First-principles data

| compound | symmetry | system | theory | remark | result | measured |
|---|---|---|---|---|---|---|
| Mg2NbN3 | P21/c, no. 14 | temperature: 300, grain: 50 | Boltzmann equation in the hybrid HSE06 | - | average lattice thermal conductivity at 300 K from the Boltzmann transport equation (HSE06) 7.26 W/(m K); smallest eigenvalue of κ_lat (HSE06, phonon BTE, T = 300 K) 6.53 W/(m K); ratio of κL along the most conductive direction to that along the least conductive at 300 K (Boltzmann transport, HSE06) 1.21; average phonon broadening relative to mode frequency at 300 K from the BTE with the HSE06 hybrid functional 2.06 %; average lattice thermal conductivity at 300 K for a grain size of 50 nm (HSE06) 3.9 W/(m K) | - |
| double perovskite Ba2NiMoO6 | Fm-3m | temperature: 300, mass of: Ba, mass: 87.6 | Boltzmann equation in the hybrid HSE06, with Ba's mass set to 87.6 | without scattering by spins | κL along b at 300 K (BTE, HSE06, one element's mass modified) 6.78 W/(m K); c-axis lattice thermal conductivity κl at T = 300 K from Boltzmann transport with the HSE06 hybrid functional and a modified mass for one element 6.78 W/(m K) | - |
| SrAu2SiSe4 | I222 | (001) surface | r2SCAN+rVV10 | - | E_vac − E_VBM 5.76 eV | - |
| KNaSmTaO5 | P4/nmm, no. 129 | - | r2SCAN | - | B0 86 GPa | - |
| Nb5Al2C3 | R-3m, no. 166 | - | r2SCAN+rVV10 | - | ρ_calc 6.67 g/cm³; energy relative to competing phases 0 meV atom⁻¹; E_coh 7.08 eV atom⁻¹; N(EF) 0.28 per eV per atom | - |
| κ-Co3AlC | Pm-3m | - | r2SCAN | - | shear modulus G 123 GPa; Young's modulus E 311 GPa | - |
| γ-copper molybdate | - | - | HSE06, on the structure from r2SCAN+U | - | optical dielectric constant 4.39 | - |
| (11-1) lithium chromium pyrophosphate surface | C2, no. 5 | - | r2SCAN+U | may be polar | γ_surf 1.28 J/m² | - |
| YCu4P2 | C2/c | no spin | r2SCAN | - | ρ_calc 6.70 g/cm³; E_coh 4.35 eV atom⁻¹; N(EF) 0.145 per eV per atom | - |
| Na2MnSnS4 | C2, no. 5 | - | HSE06 | - | calculated band gap 2.47 eV | NaSn0.5Mn0.5S2 (alloy, trigonal, R-3m): band gap 0.7 eV |
| Heusler YAu2In | - | - | r2SCAN | - | calculated band gap 0.00 eV | - |
| CaTa2B6 | Immm | - | r2SCAN | - | E_f -0.52 eV atom⁻¹ | - |